1. hexagonal PtPb: DFT (r2SCAN) (remark: not checked against measurements) (ρ₀λ)_a, constant mean free path 8.67 ×10⁻¹⁶ Ω m², ρ₀λ product along c (constant mean free path approximation) 15.7 ×10⁻¹⁶ Ω m², direction-averaged ρ₀λ product (constant mean free path approximation) 10.2 ×10⁻¹⁶ Ω m²
2. a-InGaZnO4 with interstitial O, at a site where it rests at charge 0 as a peroxide ion, with O bonded to Ga at 1.88 Å, Zn at 1.98 Å, and O bonded to Zn at 2.02 Å, In at 2.45 Å: DD-PBE0 (remark: a learned potential made the glass; not checked against measurements, and a related check on crystals missed; a single hole may be bound too weakly; one site in one model; includes a lasting rearrangement of the glass) (0/-1) charge transition level below the CBM 1.28 eV, (-1/-2) charge transition level below the CBM 1.89 eV, (0/-1) charge transition level above the VBM 2.23 eV, (-1/-2) charge transition level above the VBM 1.62 eV
3. reaction Ti(N(CH3)2)3* → Ti(N(CH3)2)2* + N(CH3)2* on Al-terminated γ-TiAl(110): r2SCAN+rVV10//rev-vdW-DF2 (remark: this method puts whole depositions too far uphill; the energy of spin polarization is rev-vdW-DF2's; the slab's lower magnetic state isn't used) reaction energy E_rxn, non-interacting separate adsorbates 0.09 eV
4. amorphous SiO2 surface carrying 4.1 × 10¹⁴ OH/cm², band of the skeletal bend at N bonded to two C and Hf (mixed with the torsion of CH3 bonded to N; torsion of CH3 bonded to C; one mode per cell) at the reacting site before the step O-H* + O-Hf(NEtMe)3* → (O)2Hf(NEtMe)2* + HNEtMe (earlier: Hf(NEtMe)4 binds at O-H and loses NEtMe as HNEtMe), 1.5 nm² cell: r2SCAN+rVV10 (remark: such values missed their lab check in r2SCAN+rVV10; one small patch, and a learned potential made the glass; less sure, as it couples to atoms that were held) wave number (harmonic) 333 cm^-1
5. cubic Al3Sc (scandium trialuminide) (#221), unsupported (111) film with a thickness of 1.89 nm, made, 8 atomic layers, with 3.5 F atoms/nm² adsorbed in an ordered layer on the top face: PBEsol on rescaled r2SCAN geometries (remark: not checked against measurements) fluorine adsorption energy ΔE_ads per adatom (referenced to ½ F2, negative if favorable, without zero-point correction) -4.39 eV
6. gaseous SbCl2(NCO), name: dichloro(isocyanato)antimony: binary-encounter-Bethe (BEB) theory on Hartree-Fock orbitals with an ωB97M-V threshold (remark: not checked against measurements) total ionization cross section at an incident electron energy of 100 eV 13.1 Å², total ionization cross section at an incident electron energy of 200 eV 10.4 Å², total ionization cross section at an incident electron energy of 500 eV 6.12 Å², total ionization cross section at an incident electron energy of 1000 eV 3.71 Å²
7. the gas-phase oxidative addition Ru(acac)2(CO) + HCl → RuH(acac)2Cl(CO), acac: acetylacetonate: PW6B95-D3(BJ)//ωB97X-D3(BJ) (remark: the same calculation in ωB97M-V missed its lab check on transition metals' reaction enthalpies; a species has a lower, rearranged form) enthalpy of reaction at 298 K 40.3 kJ/mol
8. amorphous In2O3, metal with the most spin at an O vacancy (charge +1): LAK on r2SCAN geometries (remark: not checked against measurements; a learned potential made the glass; the isotropic part lacks core polarization; such forms are almost never the stable ones; most sites may ionize in a larger cell) isotropic ¹¹⁵In hyperfine coupling (mean over 6 sites where that is In) 2523 MHz, ¹¹⁵In isotropic hyperfine parameter a_iso (lower end of the range over 6 sites where that metal is In) 1753 MHz, ¹¹⁵In isotropic hyperfine constant A_iso (highest of the 6 sites at which that atom is In) 3626 MHz, scatter (1σ) of the isotropic ¹¹⁵In hyperfine coupling (over 6 sites where that is In) 796 MHz
9. aqueous-phase reaction Si(SiH3)(SnH3)(OH)-SiH3 + HF2⁻ (Si–Si cleavage, SiGeSn cluster model), 3 further explicit waters, etchant at 1 mol/L, associative path: r2SCAN-D4/SMD//B3LYP-D4 (remark: this method missed its lab check; B3LYP-D4 and ωB97M-V disagree, so the saddle may be misplaced) maximum Gibbs energy rise from the reactants or any minimum to a later transition state at 25 °C 89.7 kJ/mol, decadic logarithm of the Eyring–Polanyi rate per bond in s⁻¹ at 25 °C with etchant at 1 mol dm⁻³ -2.9
10. a free-standing (110) film of 8 cation layers cut from monoclinic (P21/c) HfO2, with 1 NH3 taken up on each face per 38 Å² cell: r2SCAN+rVV10 (remark: not checked against measurements) average nearest-neighbour bond length in cation plane 1 counted inwards from the surface (mean of upper and lower faces) 2.083 Å, average nearest-neighbour bond length in cation plane 2 counted inwards from the surface (mean of upper and lower faces) 2.123 Å, average nearest-neighbour bond length in cation plane 3 counted inwards from the surface (mean of upper and lower faces) 2.118 Å, average nearest-neighbour bond length in cation plane 4 counted inwards from the surface (mean of upper and lower faces) 2.124 Å
11. c-silicon, substitutional Mg atom, in its lowest form at each charge: DD-r2SCAN lowest eigenvalue of the elastic dipole tensor in charge state -1, with the Fermi level at the VBM (positive for lattice expansion) 2.3 eV, middle principal elastic dipole moment at charge -1, Fermi level at VBM (sign convention: positive expands the crystal) 9.2 eV, most positive principal value of the elastic dipole tensor for charge state -1, Fermi level pinned at the VBM (positive for an expansive defect) 9.2 eV
12. interstitial O at the asymmetric 22° grain boundary (10 -9 -1 7)/(5 -11 6 7) in hcp Ru, site ranked 40 of 136 from the most stable by a learned potential, 0.84 solute atoms per nm²: DFT (PBEsol) (remark: not checked against measurements) segregation energy E_seg, referenced to the lowest-energy site in bulk Ru (negative means segregation is favorable) -1.82 eV